We ran SevenNet-l3i5 (machine-learned potential) on monoclinic AgMgO6Se2 in No. 12 (-1.2% uniaxial deformation along [100]) and found that its lowest zone-center optical phonon frequency (negative if imaginary) is 78.95 1/cm. When tetragonal Ag2MgSe4Si in No. 121 (+3% strain along the [001] axis, no transverse cell relaxation) is calculated with PET-MAD-S 1.6 (machine-learned potential), the lowest zone-center optical phonon frequency (negative if imaginary) is 47.33 1/cm. We ran r2SCAN+D3(BJ) on rhombohedral SSiTe in No. 166 ((0001)-plane biaxial strain: +0.75%) and found that its lowest zone-center optical phonon frequency (negative if imaginary) is 24.07 1/cm. We ran MACE-MPA-0+D3(BJ) (machine-learned potential) on tetragonal Cd5OSe4 in No. 119 and found that its lowest zone-center optical phonon frequency (negative if imaginary) is 24.36 1/cm. We ran GGA-PBEsol on hexagonal CoGeTi in No. 194 and found that its lowest zone-center optical phonon frequency (negative if imaginary) is 62.53 1/cm. When orthorhombic BrF3Li2Pd in No. 38 is calculated with SevenNet-0 (machine-learned potential), the lowest zone-center optical phonon frequency (negative if imaginary) is -46.78 1/cm. We ran HISS+SOC on L12 InPt3 and found that its lowest zone-center optical phonon frequency (negative if imaginary) is 115.4 1/cm. When HfV4W in F-43m is calculated with PET-OMat-S (machine-learned potential), the lowest zone-center optical phonon frequency (negative if imaginary) is 137.8 1/cm. We ran r²SCAN on hexagonal calcium monotelluride (CaTe) in No. 194 (at 1.5 GPa, starting from the wurtzite structure) and found that its lowest zone-center optical phonon frequency (negative if imaginary) is 58.35 1/cm, its mean electronic dielectric constant ε∞ is 4.641, its directionally averaged long-wavelength refractive index is 2.154 and its birefringence (ne − no) is 0.221. We ran MACE-MPA-0+D3(BJ) (machine-learned potential) on As4Se3 in R-3m and found that its lowest zone-center optical phonon frequency (negative if imaginary) is 50.40 1/cm. When hexagonal Au3Cu2Zr3 in No. 189 is calculated with GGA-PBEsol, the lowest zone-center optical phonon frequency (negative if imaginary) is 74.66 1/cm. When trigonal Au2BaCaP2 in No. 164 is calculated with DFT-LDA, the lowest zone-center optical phonon frequency (negative if imaginary) is 65.54 1/cm.